Simulation summary

Sc$_6$Ge$_2$PS$_3$ [P$\bar{1}$], substitutional Se impurity at the S site (site 1 of 2), site fraction 1/9 by MACE-MPA-0 (machine-learned potential) → substitutional energy 0.4 eV
Hf$_3$TaPt$_4$Si$_4$ [Pm] by PET-OMAD-S (machine-learned potential) → transverse wave speed c$_T$ in a polycrystalline solid 2.523 km/s, Θ$_D$ (elastic) 336.2 K